First-principles data

Formula & Symmetry & Functional & Remark & Highest-frequency Γ mode without LO–TO splitting [cm-1] \\
\hline
KC₃O₃ & Fddd, no. 70 & r²SCAN & without LO-TO splitting & 1676 \\
Co₃InSnS₂ & R3̄m, no. 166 & r²SCAN & without LO-TO splitting & 424 \\
yellow-phase RbSnI₃ & Pnma, no. 62 & r²SCAN+rVV10 & without LO-TO splitting & 144 \\
Cs₃AuSi₄ & Pmmn, no. 59 & r²SCAN & without LO-TO splitting & 468 \\
YMoN₃ & Ama2, no. 40 & r²SCAN & without LO-TO splitting & 930 \\
YAlO3 & Imma & r²SCAN & without LO-TO splitting & 777 \\
BaSc₂(P₂O₇)₂ & P1̄, no. 2 & r²SCAN & without LO-TO splitting & 1219 \\
ZnInGaTeS3 & P1 & r²SCAN+rVV10 & without LO-TO splitting & 341 \\
Sn₂Sb₂Te₅ & P3̄m1, no. 164 & r²SCAN+rVV10 & without LO-TO splitting & 162 \\
AgHfO(AsO₄) & C2/c, no. 15 & r²SCAN & has imaginary modes; without LO-TO splitting & 913 \\
Mg₂CoNb₂O₈ & C2/c, no. 15 & r²SCAN+U & without LO-TO splitting & 857 \\
ordered ZrBr₁.₅Cl₁.₅ & P6̄2m, no. 189 & r²SCAN+rVV10 & without LO-TO splitting & 315 \\